{"compound": "unsupported 6-cation-layer Hf0.5Zr0.5O2 (001) slab cleaved from the antipolar Pbca phase", "system": "indexed on a 10.0 × 5.2 × 5.1 Å cell, Hf and Zr in alternate planes, bare", "method": "PBEsol on r2SCAN+rVV10 geometries", "remark": "not checked against measurements", "surface energy (mean of both faces) [J/m²]": 1.77, "energy relative to the bulk monoclinic (P21/c) phase [meV per cation]": 524.9, "energy of the crystal that it was cut from relative to the bulk monoclinic (P21/c) phase [meV per cation]": 41.1, "magnitude of the difference between its faces' vacuum levels [eV]": 0.00}
{"compound": "TaCl5 on 1 ML H-capped Si(111) (one H atop each top Si)", "system": "coverage 0.87 per nm², intact", "method": "r2SCAN+rVV10", "remark": "not checked against measurements", "adsorption energy (negative if bound) [eV]": -0.39}
{"compound": "pristine Mo(110) surface", "system": "reaction WF4* → WF3* + F* (further dissociation; following WF6 → WF5* + F* and then WF5* → WF4* + F*; the grafted W is bonded to four Mo of the surface), 1.12 nm² cell", "method": "r2SCAN+rVV10", "W-F distance at the transition state (a bond that the reaction breaks) [Å]": 2.50, "lower bound on the transition state's imaginary frequency [cm-1]": 168}
{"compound": "pristine Rh(111) surface", "system": "etch step SF6(g) → 3 F (each on 1 Rh) + SF3 (near the surface, with no covalent bond to it), where the SF3 is held as a cation (SF6 breaking its S-F bond), 0.99 nm² cell", "method": "transition-state theory on rev-vdW-DF2//r2SCAN+rVV10", "remark": "not checked against measurements; its electronic state is in doubt; r2SCAN+rVV10's magnetism here may be an artefact", "log10 of the rate of crossing the barrier in s⁻¹ (from the gas at 1 Torr, per free site, 25 °C)": 3.1, "log10 of the rate of crossing the barrier in s⁻¹ (from the gas at 1 Torr, per free site, 250 °C)": 3.6, "log10 of the rate of crossing the barrier in s⁻¹ (from the gas at 1 Torr, per free site, 600 °C)": 4.2, "log10 of the rate constant of crossing the barrier in s⁻¹ (from the adsorbed state, 25 °C)": 10.7}